Calculations on Sc2AuSi3 (P-6m2) with RPA@r2SCAN (remark: doubtful: it includes the strain energy of another functional's geometry) yield a ΔE_f of -0.48 eV atom⁻¹.